transition-state theory on ωB97M-V//r2SCAN+rVV10 gives the reaction O-H* + Hf(NMe2)4 → O-Hf(NMe2)3* + HNMe2 (Hf(NMe2)4 = tetrakis(dimethylamido)hafnium) at a full inhibitor layer of (3-aminopropyl)triethoxysilane (bound by APTES + H* → SiC7H18NO2* + C2H6O; 1.7 per nm²), less one molecule per cell, on amorphous HfO$_2$ with 6.7 OH per 100 Å² of surface (cell footprint 1.19 nm², gas pressure set to 10 Pa) (remark: not checked against measurements; one patch of a glass that a learned potential made; the reference layer relaxed to a lower form; with estimated vibrations) a log10(r$_{net}$ / s⁻¹) per site at 150 °C, competing reactions neglected of 4.1, a log10(r$_{net}$ / s⁻¹) per site at 250 °C, competing reactions neglected of 4.1 and a log10(r$_{net}$ / s⁻¹) per site at 350 °C, competing reactions neglected of 3.8.